compound	space group	case	method	result
NbW3Se7Te	No. 156	-	r2SCAN+D3(BJ)	density of states within about 0.4 eV of the Fermi level 0.254 states/eV per atom
Hf3ZrGe4Sb4	I4mm	-	r2SCAN+SOC	density of states within about 0.4 eV of the Fermi level 0.329 states/eV per atom
PdPt7Si4	I-42m	-	GGA-PBEsol	density of states within about 0.4 eV of the Fermi level 0.279 states/eV per atom; shear modulus (Hill average) 77.27 GPa; Young's modulus (Hill average) 208.0 GPa; highest zone-centre vibration of the computed cell 435.9 cm⁻¹; energy of mixing from Pt2Si and Pd2Si in the I4/mmm structure -4.843 meV/atom; Poisson's ratio (Hill average) 0.346
NiRhAl3	No. 63	-	r²SCAN	density of states within about 0.4 eV of the Fermi level 0.353 states/eV per atom; highest zone-centre vibration of the computed cell 398.3 cm⁻¹; energy of mixing from Ni2Al3 and Rh2Al3 in the I4/mmm structure 13.56 meV/atom
Ce4Mn4Si3Ge	No. 107	-	HSEsol	density of states within about 0.4 eV of the Fermi level 0.713 states/eV per atom; energy of mixing from CeMnSi and CeMnGe in the P4/nmm structure 1.226 meV/atom
YZrB4	No. 191	superlattice with a 2 + 2 repeat	r²SCAN	density of states within about 0.4 eV of the Fermi level 0.213 states/eV per atom
AlB2-type TiB2	-	-	r²SCAN	density of states within about 0.4 eV of the Fermi level 0.133 states/eV per atom
Pd2InF8	No. 12	+1% strain along the [010] axis, no transverse cell relaxation	DFT-LDA	density of states within about 0.4 eV of the Fermi level 0.261 states/eV per atom; energy relative to the unstrained cell 0.694 meV/atom; uniaxial stress, positive in tension 1.698 GPa
YCuIn3	No. 42	-	DFT-LDA	density of states within about 0.4 eV of the Fermi level 0.290 states/eV per atom
Ta2Si	No. 164	-	MS-PBEl	density of states within about 0.4 eV of the Fermi level 0.443 states/eV per atom
ZrSc7Bi4	I-42m	on the lattice of ZrSc7Sb4	WC	density of states within about 0.4 eV of the Fermi level 0.866 states/eV per atom
BaCaAgAuBi2	No. 12	-	GGA-PBEsol	density of states within about 0.4 eV of the Fermi level 0.123 states/eV per atom; energy of mixing from BaCaAu2Bi2 and BaCaAg2Bi2 in the P-3m1 structure 2.324 meV/atom
SnSi3	No. 156	in the unit cell of GeSi3	TASK	density of states within about 0.4 eV of the Fermi level 0.074 states/eV per atom
Al2Nb4MoW5	No. 8	-	GGA-PBEsol	density of states within about 0.4 eV of the Fermi level 0.737 states/eV per atom; shear modulus (Hill average) 72.99 GPa; Young's modulus (Hill average) 197.8 GPa; highest zone-centre vibration of the computed cell 333.2 cm⁻¹; energy of mixing from AlNb2Mo3 and AlNb2W3 in the Cmmm structure 4.986 meV/atom; Poisson's ratio (Hill average) 0.355
NbIn3	Fmmm	-	HSE12s	density of states within about 0.4 eV of the Fermi level 0.149 states/eV per atom
IrCo2Al2Ga	No. 139	-	PBEsol+SOC	density of states within about 0.4 eV of the Fermi level 0.425 states/eV per atom; largest spin moment on one atom 0.209 μB; largest orbital moment on one atom, in size 0.012 μB